Computed values

* gaseous ZrCl3Br⁻, doublet, anion of: bromotrichlorozirconium: ωB97X-D3(BJ) Hirshfeld charge on the Zr atom 0.33 e, Hirshfeld charge on each Cl atom -0.33 e, Hirshfeld charge on the Br atom -0.34 e, Hirshfeld spin population on the Zr atom 0.83, Hirshfeld spin population on each Cl atom 0.04, Hirshfeld spin population on the Br atom 0.05
* amorphous SiCN:H dielectric whose H atomic fraction is 39% (represented by Si36N22C28H54), reaction Si-CH3 + H2 → Si-H + CH4 of one molecule with one Si-CH3 bond, one site picked for a low-lying TS, d(Si–C) = 1.86 Å, attacked Si bound to 3 N + 1 C, leaving C to 3 H + 1 Si, ∠Si–C–X = 109°, 112°, 113°: PBE0-D3(BJ) on r2SCAN+rVV10 geometries (remark: not checked against measurements; the glass is a bond-switching model) energy of the molecule beside the bond before it reacts (relative to the free gas and the empty glass) -0.12 eV
* amorphous In-Ga-Zn oxide (In:Ga:Zn = 2:1:2), Ga atom (bonded to 4 O; 3.61 Å from the defect) at an O vacancy holding one H (charge +1; as H on metal; the missing O was bonded to 1 In, 1 Ga and 1 Zn; nearest metals Ga at 1.6 Å, Zn at 2.0 Å, In at 2.4 Å, Zn at 3.5 Å and Zn at 3.7 Å): LAK on r2SCAN geometries (remark: such values missed their lab check; a learned potential made the glass) quadrupole coupling C_Q of ⁷¹Ga -20.4 MHz
* Ge(001)-(2×1):H, neutral As atom on Ge's site, 1.28 nm² simulation cell: RPBE//r2SCAN+rVV10 (remark: r2SCAN+rVV10 missed its lab check) segregation energy from the ninth atomic layer to the sixth atomic layer (negative if favourable) -0.01 eV, segregation energy from the ninth atomic layer to the top atomic layer, with that site's H gone to the gas as ½ H2 (negative if favourable) -0.97 eV
* gaseous BH3(CO)⁻, doublet, anion of: carbonyltrihydridoboron: ωB97X-D3(BJ) zero-point energy 0.935 eV, lowest harmonic wavenumber 75 cm-1, highest harmonic wavenumber 2368 cm-1
* aqueous cleavage of the Si-P bond of SiH2(OH)-PH2 (a cluster model of phosphorus-doped silicon) by HF2⁻, with 3 extra explicit water molecules and 1 M etchant, via an associative route: DLPNO-CCSD(T)/CBS//B3LYP-D4 plus ωB97M-V/SMD solvation (remark: this method missed its lab check) Gibbs energy of the reactant complex relative to the separated reactants (25 °C) 19.3 kJ/mol, Gibbs energy of the intermediate relative to the separated reactants (adduct, 25 °C) 33.2 kJ/mol, Gibbs energy of the second transition state relative to the separated reactants (Si-P breaks and H transfer, 25 °C) 41.5 kJ/mol, Gibbs energy of the product complex relative to the separated reactants (25 °C) -82.3 kJ/mol
* isolated system of one neutral sulfur atom and one neutral palladium atom, lowest potential curve found, separated-atom asymptote set to zero: scalar-relativistic ωB97M-V (remark: not checked against measurements) interaction energy (2 Å apart) -2.227 eV
* star-C4 adsorbed on Si-terminated Mo3Si(110), star-C4: three bare carbon atoms around a fourth: r2SCAN+rVV10//rev-vdW-DF2 (remark: the same calculation in rev-vdW-DF2 missed its lab check; the surface itself rearranges) formation energy (against CH4(g) and H2(g)) 9.37 eV
* amorphous InGaZnO4 (cooled at 3 K/ps), O atom (bonded to 1 In and 2 Ga; 2.59 Å from the defect) at an O vacancy holding one H (charge -1; as H on metal; the missing O was bonded to 2 Ga and 2 Zn; nearest metals Zn at 1.3 Å, Zn at 1.6 Å, Ga at 2.3 Å, In at 2.8 Å and Ga at 3.2 Å): r2SCAN (remark: not checked against measurements; a learned potential made the glass; it may ionize in a larger cell; metals trap two of the electrons, and in HSE06 such forms are almost never as stable as charge +1; without the cell's charged background, about 0.2 eV higher per unit of positive charge; with the core hole its sign may differ) initial-state O 1s binding-energy shift (relative to its element's mean in the defect-free film) -0.55 eV, initial-state O 1s binding-energy shift (relative to the same atom without the defect) -0.22 eV
* bare W(110), reaction Mo(MeCp)(CO)2(NO) → O* + C8H7MoNO2* (Mo(MeCp)(CO)2(NO) = dicarbonyl(methylcyclopentadienyl)(nitrosyl)molybdenum) at a full inhibitor layer of (dimethylamino)trimethylsilane (bound by SiMe3(NMe2) → SiC5H14N* + ½ H2; 2.0 per nm²), 1.48 nm² cell: rev-vdW-DF2//r2SCAN+rVV10 (remark: not checked against measurements; the inhibitors move aside, over an unknown barrier) reaction energy (from the separated reactants to the adsorbed products) -4.14 eV
* NHCH2CH2N* dissociation to NCH2CH2N* + H* on the NiAl(110) surface exposing both Al and Ni: r2SCAN+rVV10//rev-vdW-DF2 (remark: the same calculation in rev-vdW-DF2 missed its lab check) activation barrier from the adsorbed reactant 1.06 eV
* Si–O bond cleavage in Si(OH)3-OGe(OH)3 (a cluster model of SiGe oxide) by HF in aqueous solution, with 3 extra explicit water molecules and 1 M etchant, via an associative route: ωB97M-V/C-PCM//B3LYP-D4 (remark: this method missed its lab check) Gibbs energy of the reactant complex relative to the separated reactants (25 °C) 18.2 kJ/mol, Gibbs energy of the first transition state relative to the separated reactants (Si-F forms and H transfer, 25 °C) 52.5 kJ/mol, Gibbs energy of the first intermediate relative to the separated reactants (adduct, 25 °C) 32.5 kJ/mol, Gibbs energy of the second transition state relative to the separated reactants (H transfer, 25 °C) 36.9 kJ/mol, Gibbs energy of the second intermediate relative to the separated reactants (adduct, 25 °C) 22.7 kJ/mol, Gibbs energy of the third transition state relative to the separated reactants (Si-O breaks, 25 °C) 24.8 kJ/mol
* α-cristobalite SiO2(101) with 4.9 single silanols per nm², C atom (in C7H19HfN2O; bonded to 3 H and O) of the adsorbed product of the step O-Hf(NEtMe)3* + MeOH → O-Hf(NEtMe)2(OMe)* + HNEtMe (earlier: Hf(NEtMe)4 binds at O-H and loses NEtMe as HNEtMe), coverage 0.61 per nm²: r2SCAN ΔSCF on r2SCAN+rVV10 geometries (remark: not checked against measurements; the product may have lower forms) core-level C 1s binding-energy shift (relative to C bonded to 3 H and O in gaseous MeOH) -0.87 eV, initial-state part of the C 1s shift (relative to C bonded to 3 H and O in gaseous MeOH) 0.41 eV, final-state (screening) part of the C 1s shift (relative to C bonded to 3 H and O in gaseous MeOH) -1.28 eV
* SiH3 on the 0.25 ML hcp-O (2×2) precovered Ru(0001) surface, adsorbed without dissociation, 0.99/nm²: RPBE (remark: not checked against measurements; at best metastable, as a reacted form is lower in r2SCAN+rVV10) adsorption energy (negative if bound) -2.38 eV
* amorphous In-Ga-Zn oxide (In:Ga:Zn = 1:2:1), Zn atom (neighbours O at 1.95, 1.95, 2.13 and 2.28 Å; nearest metal Zn at 2.93 Å; 2.0 Å from the defect) at an O vacancy (charge +1; the missing O was bonded to 1 In, 1 Ga and 1 Zn; nearest metals In at 1.9 Å, Zn at 2.0 Å, Ga at 2.7 Å, Zn at 3.4 Å and Ga at 3.5 Å): HSE06 on r2SCAN geometries (remark: a learned potential made the glass; it may ionize in a larger cell; this form is never the stable one in HSE06) net s spin on the atom (in its PAW sphere) 0.033 electrons, net p spin on the atom (in its PAW sphere) 0.024 electrons, net d spin on the atom (in its PAW sphere) 0.003 electrons
* HfZrO4 (HZO) (#7), C at the O position complexed with a missing O atom, orthorhombic (polar), alternating (001) atomic layers of Hf and Zr, defect charge -2, site 1 bond lengths O–Hf 2.13–2.25 Å (×2) and O–Zr 2.13–2.26 Å (×2), site 2 bond lengths O–Hf 2.12–2.24 Å (×2) and O–Zr 2.15–2.26 Å (×2): r2SCAN (remark: such values missed their lab check) initial-state O 1s binding-energy shift from the perfect crystal (one atom 2.7 Å from the defect's centre) -0.47 eV, initial-state O 1s binding-energy shift from the perfect crystal (one atom 2.8 Å from the defect's centre) -0.26 eV, initial-state O 1s binding-energy shift from the perfect crystal (one atom 2.9 Å from the defect's centre) -0.48 eV, initial-state O 1s binding-energy shift from the perfect crystal (one atom 3.0 Å from the defect's centre, the 3rd highest in value of 3 sorts there) -0.38 eV, initial-state O 1s binding-energy shift from the perfect crystal (one atom 3.0 Å from the defect's centre, the 2nd highest in value of 3 sorts there) -0.24 eV, initial-state O 1s binding-energy shift from the perfect crystal (one atom 3.0 Å from the defect's centre, the highest in value of 3 sorts there) -0.18 eV
* reaction of adsorbed cyclo[CH(O)CHCH2CHCHCH] with adsorbed O to adsorbed cyclo[CH(O)CHCHCHCHCH] and OH on Ir(111): harmonic transition-state theory on r2SCAN+rVV10//rev-vdW-DF2 (remark: the same calculation in rev-vdW-DF2 missed its lab check on barriers) log10 of the forward rate constant in s⁻¹ (200 °C, per site at unit coverages) -3.0, log10 of the forward rate constant in s⁻¹ (300 °C, per site at unit coverages) -0.1, log10 of the forward rate constant in s⁻¹ (400 °C, per site at unit coverages) 2.0, log10 of the backward rate constant in s⁻¹ (300 °C, per site at unit coverages) -1.2
* gas-phase dissociative electron attachment e⁻ + C3H8 → iPr + H⁻, parent molecule: propane: PBE0-D3(BJ)//ωB97X-D3(BJ) (remark: not checked against measurements) thermochemical threshold energy at 0 K 3.38 eV
* PhSH adsorbed on amorphous Al2O3 with 7.2 OH per nm², adsorbed without dissociation, 0.90/nm²: rev-vdW-DF2//r2SCAN+rVV10 (remark: not checked against measurements; one small patch, and a learned potential made the glass; the surface is metastable, as it has a lower form) adsorption energy (negative if bound) -0.97 eV
* gaseous Si(CH2SiMe3)F3, name: trifluoro(trimethylsilylmethyl)silane: PBE0-D3(BJ)//ωB97X-D3(BJ) (remark: not checked against measurements; the ion is at best metastable) anion vertical detachment energy 1.89 eV
* coincidence interface of Al3Sc(111) with N-terminated TiN(111), commensurate 1:4 interface supercell, rotated 0°, TiN strained -3.4%/-3.4%: RPBE (remark: not checked against measurements; an idealized interface; the partner is strained, as a thick film wouldn't be) work of cleaving inside the Al3Sc, leaving its interfacial layer attached 2.20 J/m²
* bare Co(0001) slab, reaction SiMe3(NMe2) → C5H14NSi* + H* (by C-H scission; SiMe3(NMe2) = (dimethylamino)trimethylsilane), 0.84 nm² periodic slab model: r2SCAN+rVV10 (remark: not checked against measurements) reaction energy (from the separated reactants to the adsorbed products, with the surface annealed) -1.29 eV
* TiSi2 (Fddd), S migration by the interstitial mechanism, at rest S takes a site of Si and pushes that atom out: PBEsol on rescaled r2SCAN geometries (remark: not checked against measurements) migration barrier for diffusion in three dimensions (without zero-point energy) 1.02 eV, migration barrier for diffusion in three dimensions (with zero-point energy from r2SCAN) 1.01 eV
* an O vacancy near the interface of amorphous Al2O3 on amorphous SiO2, 3.0 Å into the amorphous SiO2 from interface 2, at a site bonded to 2 Si, Fermi level at the VBM of amorphous Al2O3, against O2 molecules: HISS (remark: one site in one model; not converged with the cell's size; not checked against measurements) formation energy (charge +2) 0.01 eV